DFT results

At the RPBE//rev-vdW-DF2 level, the surface reaction NH3_ads → NH2_ads + H_ads on Mo(110) with 3.6 × 10¹⁴ cm⁻² of preadsorbed Br (slab area 1.12 × 10⁻¹⁴ cm² per cell) (remark: not checked against measurements) shows a reaction energy relative to isolated adsorbed species, without coadsorbate interactions of -0.63 eV.
At the r2SCAN+rVV10 level, one Ta atom on free-standing monolayer 1T-TiS2 with two S vacancies, one in each face and as close as they can be (at its deepest site) (remark: a lower state that displaces an atom of the sheet isn't counted) shows a d_⊥ from the sheet mid-plane of 0.13 angstrom, a Bader charge of Ta of 1.81 e, a nearest-neighbor Ta–S distance of 2.42 angstrom and a nearest-neighbor Ta–Ti distance of 2.79 angstrom.
According to r2SCAN+rVV10, KTaO3 with the perovskite structure ((001) thin film at a biaxial misfit strain of +2%, Amm2 symmetry, a ≤ b in pseudocubic notation) (remark: this method missed its lab check; the cell is polar, so this may be a frozen ferroelectric's response; r2SCAN+rVV10 missed a lab check of how strain shifts anatase's soft mode; the soft mode is very sensitive to the pseudopotentials) has a soft-mode frequency (E ∥ a) of 193 cm-1, a frequency of the soft mode polarized along b of 193 cm-1, a frequency of the c-polarised soft phonon of 166 cm-1, a soft-mode fraction of the ionic dielectric tensor component ε_ion,aa of 0.45, a relative weight of the soft mode in the phonon part of the permittivity (E ∥ b) of 0.46 and a soft-mode fraction of the ionic dielectric constant along c of 0.27.
According to r²SCAN, the fluorine-vacancy pair (F_O–V_N) in N2OSi2 (space group Cmc21) (most stable geometry for each charge state) (remark: not checked against measurements) has a ΔV_rel (q = -1, E_F = E_V) of -3.0 Å^3 and a relaxation volume ΔV_rel of the -1 charge state, Fermi energy at the conduction band edge of -13.6 Å^3.
At the harmonic transition-state theory on RPBE//rev-vdW-DF2 level, dissociation of adsorbed SiHI into adsorbed SiI and an adsorbed H atom on Ni-terminated δ-Ni2Si(100) (axes b < a < c) (remark: a bond is so stretched that an adsorbate may be little more than its pieces) shows a log10 k_b (s⁻¹ per site, unit coverages) at 300 °C of 12.4.
At the r²SCAN level, the structure with 4 atomic layers of bcc tungsten (110) sandwiched between fcc rhodium (111) leads (lowest layer named first, shared in-plane supercell holding 6:5:6 surface cells, peak strain 2.6%, angle between close-packed rows across the lower interface 19°, across the upper 19°, metal on the two sides in twinned orientations) (remark: an idealized interface) shows a net Bader charge per unit area of the lower Rh of -4.4 e/nm², a net Bader charge per unit area of the W of 8.8 e/nm² and a net charge per unit area of the top Rh from Bader analysis of -4.4 e/nm².
At the HSE06 + Boltzmann transport with a constant mean free path level, CaIrSi3 (space group I4mm) (r2SCAN-optimized geometry) (remark: the same calculation in r2SCAN missed its lab check) shows a 1/(e·abs(mean R_H)) at 295 K of 2.60 ×10²² cm⁻³ and a Hall mobility per nanometre of carrier mean free path (T = 295 K) of 1.50 cm2/V·s.
At the ωB97X-D3(BJ) level, gaseous IrBr2⁻ (triplet, anion of: iridium dibromide) shows a ZPE correction of 0.036 eV.
At the ωB97M(2)//PBE0-D3(BJ) level, the gas-phase reaction RuI3 + NH3 → RuI2(NH2) + HI (remark: not checked against measurements) shows an enthalpy change of the reaction at 298 K of 76.0 kJ/mol.
According to HSE, the germanium-vacancy pair (Ge_Si–V_N) in beta-N4Si3 (N site, CN = 3 (Si), d_avg = 1.74 Å, M = 1 μB (q = -2), 0 μB (q = -3), metastable at q = -2) (remark: it has rearranged away from the named sites; such barriers missed their lab check, and real ones can be far lower) has a classical electron trapping barrier from configuration-coordinate potential energy curves, defect charge -2 before capture of 0.10 eV, a non-radiative electron-capture barrier by Marcus theory, starting from charge state -2 of 0.10 eV and a hole capture barrier from Marcus theory (initial charge state -3) of 2.16 eV.
According to B2GP-PLYP-D3(BJ)//ωB97X-D3(BJ), the gas-phase ion-pair formation e⁻ + CuCp(C2Me2) → CuCp⁻ + MeC≡CMe⁺ + e⁻ (C2Me2: 2-butyne) (remark: not checked against measurements; a structure keeps a stray imaginary mode) has a thermochemical onset at 0 K of 10.39 eV.
According to transition-state theory on rev-vdW-DF2//r2SCAN+rVV10, tetrakis(dimethylamido)hafnium adsorbed on a full inhibitor layer of benzotriazole (bound by benzotriazole → C6H5N3*; 1.9 per nm²) on clean (0001) surface of ruthenium (1.57 nm² of surface per supercell) (remark: not checked against measurements; with estimated vibrations) has a lg(k_des/s⁻¹), molecular desorption, T = 150 °C of 10.9.
According to RPBE, substitutional copper in face-centered cubic Co has a solute local moment of 0.1 μB and a ΔM_tot (defective minus pristine cell) of -1.8 μB.
At the GGA-PBEsol level, wurtzite AlN with 8.33% Mg and 8.33% Si on the cation sublattice (zero external stress, random alloy modelled by one Al40Mg4Si4N48 SQS) shows a static dielectric constant in the c-plane, strain-clamped of 8.47 and a c-axis static dielectric constant, strain-clamped of 9.99.
At the PBEsol + Boltzmann transport with a constant mean free path level, Y6Pt13Al4 (space group Im-3m) (r2SCAN structure) (remark: not checked against measurements) shows a [ρ(B) − ρ(0)]/ρ(0) (orbital, B ⊥ J, mean of three axes, Bλ = 100 T nm) of 3.0 %, a [ρ(B) − ρ(0)]/ρ(0) (orbital, B ⊥ J, mean of three axes, Bλ = 1000 T nm) of 58 %, an orbital contribution to the longitudinal magnetoresistance at Bλ = 100 T nm, averaged over x, y and z of 1.7 % and an orbital contribution to the longitudinal magnetoresistance at Bλ = 1000 T nm, averaged over x, y and z of 31 %.
According to RPBE, off-center Cl on the Al site in Al2Ti (space group Cmmm) (Wyckoff 2d Al site, lattice parameter a smaller than b) (remark: not checked against measurements) has a formation energy relative to the most stable Cl site in the extreme Al-rich limit, where a native defect has zero formation energy of 1.64 eV, a formation energy relative to the most stable Cl site in the extreme Ti-rich limit, where a native defect has zero formation energy of 0.05 eV and a relative formation energy of Cl (most stable site = 0) at chemical potentials midway between the two limits of 0.59 eV.